Simulation summary

optB88-vdW//rev-vdW-DF2 predicts that TaBr$_{5}$/Al$_{3}$Ta(110) (Al termination, CH$_{3}$CH(CH$_{2}$)CH$_{3}$ precoverage 3.6 nm⁻²) (cell cross-section 1.4 nm^2) (remark: a rough estimate, and no saddle; the path's top lies elsewhere) has an energy to press the molecule through the layer, relative to the gas of 0.83 eV.
RPBE//rev-vdW-DF2 gives H$_{2}$ on Cl/Ir(111) at an Cl precoverage of 7.8 atoms/nm² (cell cross-section 1.03 nm^2) (remark: the search may have missed a lower arrangement of the layer; a rough estimate, and no saddle) an energy to press the molecule through the layer, relative to the gas of 0.48 eV.
optB88-vdW//rev-vdW-DF2 predicts that AlCl3 on the Al-terminated (110) surface of γ-TiAl bearing 6.6 I atoms per nm² (cell cross-section 1.37 nm^2) (remark: may include a further rebuilding of the surface; a rough estimate, and no saddle; the path's top lies elsewhere) has an energy to press the molecule through the layer, relative to the gas of 1.46 eV.
optB88-vdW//rev-vdW-DF2 predicts that a Si$_{2}$H$_{6}$ adsorbate on Si-terminated Mo$_{3}$Si(110) bearing 7.4 Br atoms nm⁻² (cell cross-section 1.35 nm^2) (remark: a rough estimate, and no saddle; the path's top lies elsewhere) has an energy to press the molecule through the layer, relative to the gas of 0.65 eV.